Calculations on VHfO<sub>4</sub> in #26 with rSCAN yield a largest spin moment on one atom of 1.042 μB.

Calculations on a (100) slab of Ni<sub>2</sub>Pt<sub>3</sub>Co in #12 (12.9-Å-thick slab) with hybrid DFT (HSE06) (remark: doubtful) yield a work function of 4.76 eV.

Calculations on Sr<sub>5</sub>Ge<sub>2</sub>Sb in #69 with r²SCAN+SOC yield a density of states within about 0.4 eV of the Fermi level of 0.286 states/eV per atom.

Calculations on TaNaOCl<sub>4</sub> in #12 with DFT-LDA (remark: doubtful: it includes the strain energy of another functional's geometry) yield a formation energy of -1.99 eV per atom.

With optPBE-vdW, we obtain for Br replacing Te (site 3 of 6) in InBiSb<sub>2</sub>Te<sub>6</sub> in #8 (1 in every 18 substituted) (remark: doubtful: it includes the strain energy of another functional's geometry) a substitution energy of -0.59 eV.

Calculations on In replacing Si (site 4 of 4) in Sn<sub>4</sub>Si<sub>4</sub>CGe<sub>7</sub> in #1 (1 in every 8 substituted) with optB88-vdW yield a substitution energy of 0.34 eV.

Calculations on Rb<sub>2</sub>Cs<sub>2</sub>OBr<sub>2</sub> in #139 with DFT (r2SCAN) (remark: doubtful) yield a hole mass (harmonic mean over directions) of 1.371 m_e.

Calculations on Pb3Se2Br2 in P-1 with DFT (PBEsol) yield a hole mass (harmonic mean over directions) of 0.408 m_e.

With rMS-RPBEl, we obtain for Rb2LiAs in Cmcm a calculated smallest direct gap of 1.261 eV.

Calculations on KIBr<sub>2</sub> in #166 with hybrid DFT (HSE06) yield a lattice constant a of 5.317 Å, a lattice constant c of 24.56 Å, a density of 2.700 g/cm³, a mean distance to the nearest neighbour of 2.871 Å and a shortest distance between two atoms of 2.705 Å.

With RS-DDH, we obtain for Al<sub>5</sub>In<sub>3</sub>P<sub>6</sub>As<sub>2</sub> in #6 a calculated widest gap near the Fermi level of 2.038 eV and a calculated gap between filled and empty levels of 2.038 eV.

With DFT (PBEsol), we obtain for Ni<sub>7</sub>Fe<sub>6</sub>Mn in #123 a formation energy of -0.04 eV per atom.